formula & space group & case & method & remark & result & lab value \\
\hline
InGaN2 & P3m1 & neutral gallium vacancy (site 2 of 2), +2.4% biaxial strain in the (0001) plane of the ordered structure, 32-atom supercell & DFT-PBEsol & - & calculated occupied-unoccupied gap 0.000 eV & - \\
Mg6SiSnGe & Imm2 & (100)-oriented surface, 9.2 Å slab & DFT-PBE & - & valence band maximum below the vacuum level 3.78 eV & - \\
Ni3Sn3Bi & Cm & - & DFT-PBEsol & - & density of states N(E) averaged over approximately EF ± 0.2 eV 0.451 states/eV per atom & - \\
monoclinic GaAlO3 & - & (100)-oriented surface, 5.9 Å slab & PBE0@PBE & - & CBM depth below vacuum 3.11 eV & - \\
TaSiC2 & P63mc & neutral carbon vacancy (next to 1 Si and 3 Ta), 32-site supercell & DFT-PBEsol & - & mean radial displacement of the defect's first coordination shell (positive outward) -0.136 angstrom; largest displacement of a host atom 0.189 angstrom & - \\
Mg2Cd2Zn2SO5 & Cm & - & PBE+D3(BJ) & - & alloy formation enthalpy from the Cmc21 parent compounds MgCdZnO3 and MgCdZnS3 81.70 meV per atom & - \\
FeNiB2 & Pmn21 & (010) surface, 5.1 Å film & DFT-PBEsol & doubtful & surface energy σ 2.78 J m-2 & - \\
Li5LaSi4 & P4/m & - & DFT-PBE & doubtful: the cell and its end members may not have kept one structure & alloy formation enthalpy from the P4/mbm parent compounds La3Si2 and Li3Si2 106.5 meV per atom & - \\
KO3Br & R3m & (11-20)-oriented surface, 5.9 Å slab & DFT (r2SCAN) & - & valence band maximum below the vacuum level 6.90 eV & - \\
In2GaAlSb4 & P3m1 & Zn substituting for In (site 2 of 2), 1 in 8 & PET-MAD-S 1.6 (machine-learned potential) & - & energy of substitution 0.19 eV & - \\
CoPt2Ni & Cmmm & - & DFT (r2SCAN) & - & magnetic moment per atom 0.94 Bohr magnetons per atom & - \\
Al4Hf2C5 & R-3m & - & DFT-PBEsol & - & density of states N(E) averaged over approximately EF ± 0.4 eV 0.151 states/eV per atom & - \\
CdHg2S3 & P3m1 & (11-20)-oriented surface, 8.3 Å slab & DFT-PBE & - & valence band maximum below the vacuum level 5.65 eV & - \\
La2HfWO8 & Pc & neutral lanthanum vacancy (site 1 of 2), 24-site supercell & DFT-PBEsol & - & total magnetization of the cell 3 μ_B; largest local spin magnetic moment μ_spin 0.666 μ_B & - \\
Ir3CuCo2Al6 & P-3m1 & - & DFT-PBE & - & density of states N(E) averaged over approximately EF ± 0.4 eV 0.359 states/eV per atom & - \\
ZnCd3O4 & Pm-3m & - & PBE+D3(BJ) & doubtful: it includes the strain energy of another functional's geometry & alloy formation enthalpy from the Fm-3m parent compounds CdO and ZnO 70.89 meV per atom & - \\
WSeTe & P-3m1 & nanosheet, 1-layer & DFT (LDA) & doubtful & CBM depth below vacuum 4.02 eV & - \\
In2AlP2As & Imm2 & (010)-oriented surface, 12.4 Å slab & DFT-PBE & - & CBM depth below vacuum 3.97 eV & - \\
YZrRu2Cu2 & P3m1 & - & PET-OMat-S (machine-learned potential) & - & Hill shear modulus 27.36 GPa; VRH Young's modulus 76.64 GPa; elastic stiffness constant C11 176.9 GPa; elastic stiffness constant C12 126.0 GPa; elastic stiffness constant C13 94.87 GPa; elastic stiffness constant C33 175.8 GPa & - \\
MgZnSi2N4 & Pc & - & DFT-PBE & - & mean nearest-neighbour (NN) distance of zinc for a coordination number of 4 2.078 angstrom; mean nearest-neighbour (NN) distance of magnesium for a coordination number of 4 2.095 angstrom & - \\
Ga2Al3As2Sb2P & Cm & - & DFT (LDA) & - & CBM effective mass 0.10 m_e & - \\
zinc-blende ZnSe & - & (110)-oriented surface, 8.0 Å slab & DFT-PBE & doubtful: it includes the strain energy of another functional's geometry & surface energy σ 0.30 J m-2 & surface energy = 0.6 J/m² ((110) face, fracture energy, fracture experiments) \\
Ta2O5 & Cmmm & (010)-oriented surface, 19.7 Å slab & BLYP & - & CBM depth below vacuum 4.26 eV & Ta2O5 (phase not stated): electron affinity = 3.2 eV \\
cubic ZrN & - & (001)-oriented surface, 9.1 Å slab & PET-OMat-S (machine-learned potential) & - & surface energy σ 1.16 J m-2 & - \\